KGeF3 in P21/m | r2SCAN+SOC (remark: doubtful: it includes the strain energy of another functional's geometry) | formation energy -2.6 eV atom⁻¹
PtBaSi3 in I4mm | GAM (remark: doubtful: it includes the strain energy of another functional's geometry) | formation energy -0.4 eV atom⁻¹
ordered BeSe0.5Te0.5 in I-42d | hybrid DFT (HSE06) | formation energy -0.7 eV atom⁻¹
Bi3Hf in Cmcm | PET-OMat-S (machine-learned potential) | formation energy 0.0 eV atom⁻¹
Fe2KSe3 in Cmcm | PET-OMat-S (machine-learned potential) | formation energy -0.6 eV atom⁻¹
Ni2SeTe2 in P-1 | hybrid DFT (HSE06) (remark: doubtful: it includes the strain energy of another functional's geometry) | formation energy -0.2 eV atom⁻¹
HfBi2Cu2O4SeS in Cmcm | DFT (PBEsol) | formation energy -1.4 eV atom⁻¹
PdRuCrNb5 in Pmm2 | PET-OMat-S (machine-learned potential) | formation energy -0.1 eV atom⁻¹
Ir8Ti in I4/mmm | DFT (PBEsol) | formation energy -0.3 eV atom⁻¹
AlHf2N in R-3m | DFT (PBEsol) | formation energy -1.1 eV atom⁻¹
Al2Pd6Pt5Ni3 in C2 | DFT (PBEsol) | formation energy -0.3 eV atom⁻¹
In3Te in R-3m | DFT (LDA) (remark: doubtful: it includes the strain energy of another functional's geometry) | formation energy -0.1 eV atom⁻¹
Cr4MoWS4Se8 in Cm | rVV10 (remark: doubtful) | formation energy -0.6 eV atom⁻¹
BiMg2Ba2SbH2 in P21/m | DFT (LDA) (remark: doubtful: it includes the strain energy of another functional's geometry) | formation energy -0.7 eV atom⁻¹
CaIn2SnBi2 in Pmc21 | hybrid DFT (HSE06) (remark: doubtful: it includes the strain energy of another functional's geometry) | formation energy -0.2 eV atom⁻¹
SnNbHf in I4/mmm | rev-vdW-DF2 (remark: doubtful: it includes the strain energy of another functional's geometry) | formation energy -0.3 eV atom⁻¹
WSiC2 in R3m | DFT (LDA) (remark: doubtful: it includes the strain energy of another functional's geometry) | formation energy 0.3 eV atom⁻¹
GaIn5Se3S3 in Cm | optPBE-vdW (remark: doubtful: it includes the strain energy of another functional's geometry) | formation energy -0.6 eV atom⁻¹
Rb4OBr2 in I4/mmm | DFT (PBEsol) | formation energy -1.5 eV atom⁻¹
Cu4Pt2Co in P1 | DFT (r2SCAN) (remark: doubtful: it includes the strain energy of another functional's geometry) | formation energy -0.1 eV atom⁻¹
BeBaPH in P3m1 | rVV10+SOC | formation energy -0.7 eV atom⁻¹
Ag4SbAs3Se4 in Pm | WC (remark: doubtful: it includes the strain energy of another functional's geometry) | formation energy 0.0 eV atom⁻¹
In3AlMg2Te8 in C2 | PET-OMAD-S (machine-learned potential) | formation energy -0.4 eV atom⁻¹
Mn3Fe5Co in Imm2 | DFT (PBEsol) | formation energy 0.1 eV atom⁻¹